Simulation summary

[r2SCAN+rVV10] CuCl₂(001) slab, ligand transfer Cl* + Zn(C2H5)2 → C2H5* + ZnCl(C2H5), which hands C2H5 to a top Cu atom (originally bonded to 4 Cl), A = 1.67 nm² per surface cell (remark: a lower magnetic state may exist; the product has a lower form): d(C–Cu) of the new bond in the product = 2.03 Å